Calculated properties

polar orthorhombic (Pca21) ZrO2 with Sr on 3.12% of the cation sites and compensating vacancies on 1.56% of the O sites, clamped to the polar phase's (111) plane at +1% biaxial strain, in its own lowest orientation, one quasi-random Zr31SrO63 cell by r2SCAN+rVV10 (remark: not checked against measurements) → energy difference from the polar Pca2_1 film, E − E_film(Pca2_1) 0.0 meV per formula unit
reaction Ru(tmm)(CO)3* → Ru(CH2C(CH)CH2)(CO)3* + H* on Ru/Si-terminated CsCl-type RuSi(110) precovered with 2.4 tmm per nm², 1.7 nm² cell, tmm: trimethylenemethane by harmonic transition-state theory on RPBE//rev-vdW-DF2 (remark: may be too fast, as any rise to the separated fragments isn't counted; the reactant is unbound in this method, so this means little) → log10 k_fwd (s⁻¹) at 200 °C -10.7, log10 k_fwd (s⁻¹) at 300 °C -6.7, log10 k_fwd (s⁻¹) at 400 °C -3.9
bare platinum(111), reaction MoO2Cl2 → MoO2Cl* + Cl* at a full inhibitor layer of acetylacetone (enol) (bound by Hacac → C5H7O2* + ½ H2; 2.4 per nm²), supercell area of 1.67 nm² by rev-vdW-DF2//r2SCAN+rVV10 (remark: not checked against measurements; a higher saddle may lie on the way; an unconfirmed saddle; the inhibitors move aside, over an unknown barrier) → apparent activation energy relative to the separated reactants -0.14 eV, surface reaction barrier starting from the adsorbed state 0.47 eV, inhibitor-induced shift in transition-state energy (inhibited minus uninhibited surface, each at its best site) 0.96 eV
amorphous InGaZnO4 (cooled at 3 K/ps), O atom (bonded to 2 Ga and 1 Zn; 3.71 Å from the defect) at interstitial H (charge -1; as H on metal; nearest metals Zn at 1.6 Å, Zn at 1.8 Å, Ga at 2.8 Å, Ga at 3.0 Å and In at 3.1 Å) by r²SCAN (remark: such values missed their lab check; a learned potential made the glass; usually not the lowest form at this charge) → oxygen-17 quadrupolar coupling C_Q 4.70 MHz, quadrupole asymmetry parameter η 0.44
amorphous HfO2 with 6.7 OH per 100 Å² of surface, reaction HfCl4 → HfCl3* + Cl* at a full inhibitor layer of 3-hexyne (bound by hexyne + H* → C6H11*; 2.5 per nm²), supercell area of 1.19 nm² by optB88-vdW//r2SCAN+rVV10 (remark: not checked against measurements; a lower path may exist; includes a rearrangement of the surface; one patch of a glass that a learned potential made; the top may be a constrained point on the way into the layer) → apparent activation energy relative to the separated reactants 0.00 eV, inhibitor-induced shift in transition-state energy (inhibited minus uninhibited surface, each at its best site) 2.00 eV
threefold-coordinated C atom with one dangling bond and three Si neighbours, near the interface between SiO2 and the polar (0001) and (000-1) faces of 4H-SiC (model no. 4), 0.8 Å into the 4H-SiC from interface 2, the C face, (000-1), of 4H-SiC against SiO2, total charge 0, reaction: C• + H2 → C-H + H by LC-ωPBE + transition-state theory with a kT/h prefactor (remark: one path at one site in one model; the products have a lower arrangement; the same calculation in HSE06 missed its lab check) → log10 of the ZPE-corrected reverse rate constant in s⁻¹ at 125 °C 9.3, log10 of the ZPE-corrected reverse rate constant in s⁻¹ at 400 °C 11.0
4H-SiC in P63mc, B dopant on a C site (B_C), 4H structure, k site of the C sublattice, defect charge -1, 1e20 defects per cm³, phonon-carrier scattering excluded, isotropic average by r2SCAN + T-matrix and Boltzmann transport (remark: this method missed its lab check on dopants that give free carriers; the defect's scattering is probably a little low; the change in the bonds probably reaches beyond the atoms calculated) → phonon thermal conductivity at 200 K 836 W/m·K, phonon thermal conductivity at 400 K 255 W/m·K, phonon thermal conductivity at 600 K 150 W/m·K
bare ruthenium(0001), reaction TiCl4 → TiCl3* + Cl* at a full inhibitor layer of acetic acid (bound by AcOH → C2H3O2* + ½ H2; 7.6 per nm²), supercell area of 1.57 nm² by r2SCAN+rVV10 (remark: not checked against measurements; the inhibitors move aside, over an unknown barrier) → apparent activation energy relative to the separated reactants 1.46 eV, inhibitor-induced shift in transition-state energy (inhibited minus uninhibited surface, each at its best site) 4.79 eV, adsorbed-product state energy with respect to the isolated reactants 0.54 eV
gas-phase reaction WF(OH)5 → WF(OH)4 + OH by ωB97M-V//PBE0-D3(BJ) (remark: not checked against measurements) → bond-breaking enthalpy at 298 K 327.4 kJ/mol, Δ_rG (298 K, 1 bar) 281 kJ/mol, Δ_rG (500 K, 1 bar) 251 kJ/mol, Δ_rG (700 K, 1 bar) 221 kJ/mol
α-cristobalite SiO2(101) surface with 4.9 single silanol groups/nm², reaction O-Zr(C5H5)(NMe2)2* + NH2 → O-Zr(C5H5)(NMe2)(NMeCH2)* + NH3 (hydrogen abstraction by a radical; following O-H* + ZrCp(NMe2)3 → O-Zr(C5H5)(NMe2)2* + HNMe2; the grafted Zr is bonded to one O of the surface), simulation cell of area 1.63 nm² by HSE06-D3(BJ)//r2SCAN+rVV10 (remark: not checked against measurements; depends by tenths of an eV on whether the radical is hydrogen-bonded; depends on whether the radical takes a hydrogen bond) → E_act (adsorbed reactants → TS) 0.10 eV, energy of the transition state with respect to the infinitely separated reactants -0.09 eV, reverse barrier from the adsorbed products 1.40 eV, overall energy barrier including desorption (largest rise from any state to a subsequent one) 0.67 eV
gaseous Au(PF3), name: (trifluorophosphine)gold by CCSD(T)//ωB97X-D3(BJ) (remark: not checked against measurements) → VIE 7.50 eV, first adiabatic ionization energy 7.22 eV, EA (vertical) 1.10 eV, adiabatic electron affinity E_ea 2.17 eV, vertical electron detachment energy of the anion 2.91 eV
Ta6 cluster adsorbed on graphene, unreacted on the surface by PBEsol (remark: the same calculation in r2SCAN+rVV10 missed its lab check; the program warned about an electronic state) → energy of the heaped or upright form less the flat-lying form -2.91 eV